Calculated properties

Sr<sub>3</sub>MnSn<sub>2</sub>O<sub>9</sub> [#164]
functional: r²SCAN with spin–orbit coupling
m<sub>orb</sub>(Mn) for M ∥ [0.05 0.10 1]: -0.019 μ_B
μ<sub>orb</sub> of Mn (spins ∥ a): -0.018 μ_B

Rb<sub>3</sub>Sc<sub>2</sub>CrS<sub>6</sub> [#12]
functional: r²SCAN with spin–orbit coupling
m<sub>orb</sub>(Cr) for M ∥ [103]: -0.019 μ_B
μ<sub>orb</sub> of Cr (spins ∥ a): -0.018 μ_B